Simulation summary

aluminum nitride (P6_3mc, hexagonal), ordered alloy with Sc on 1 of 4 Al sites, wurtzite structure, neutral Al3ScN4 cell of symmetry P3m1, Sc fills whole (0001) planes, in shear on (10-10) along [-12-10], other stresses relaxed | r2SCAN meta-GGA | E_strain at shear strain γ = 1.4%: 0.7 meV/atom | E_strain at shear strain γ = 3.5%: 4.7 meV/atom | E_strain at shear strain γ = 7%: 18.3 meV/atom | E_strain at shear strain γ = 10.5%: 39.8 meV/atom | E_strain at shear strain γ = 14%: 67.7 meV/atom | E_strain at shear strain γ = 17.5%: 100.0 meV/atom
gas-phase dissociation FeCpH⁻ → FeH⁻ + Cp | ωB97M-V//ωB97X-D3(BJ) (remark: not checked against measurements) | dissociation energy D_0: 3.68 eV